Simulation summary

rev-vdW-DF2 gives the reaction Ir(C2H4)2(acac)* → Ir(C2H4)(acac)* + C2H4* on Ir(111) precovered with 5.6 NH per nm² (1.61 nm² cell, acac: acetylacetonate) (remark: this method missed its lab check on clean surfaces' barriers; the layer has a lower arrangement that the search missed; the layer rearranges into a higher form than its reference, and a lower one may exist; the search may have missed a lower arrangement of the layer) an activation energy from the adsorbed reactant of 1.05 eV. rev-vdW-DF2 gives the reaction Rh(cyclo[C(CHCH3)CHCHCHCH])* → Rh* + cyclo[C(CHCH3)CHCHCHCH]* on Rh(100) (remark: this method missed its lab check; an adsorbate's ring lies on the surface, and has nearly left its metal; DFT didn't follow the whole path) an activation energy from the adsorbed reactant of 0.61 eV.